formula  space group  method  splitting of the top two valence bands [eV]
C12H12N6O4  #2  r²SCAN+rVV10  0.02
Li3Tl3MgCl8  #166  r²SCAN+rVV10  0.39
BaBiAuSe3  #11  r²SCAN+rVV10  0.49
Li3DyP2  #164  r2SCAN  0.17